perovskite LuLaO3 was studied in r2SCAN with the gap of HSE06, with independent particles, where its largest principal refractive index at 532 nm equals 2.04.
Within r2SCAN with the gap of HSE06, with independent particles, Zn3Se2S (#9) is found to have a largest principal refractive index at 532 nm of 2.60.
Within r2SCAN with the gap of HSE06, with independent particles, GaGeO3 (P-31m) is found to have a largest principal refractive index at 532 nm of 1.96.
Within r2SCAN with the gap of G₀W₀@r2SCAN, with independent particles, SrZnOTe (P63mc) (gap: G0W0, wavelength: 532, height: 106) is found to have a largest principal refractive index at 532 nm of 2.47.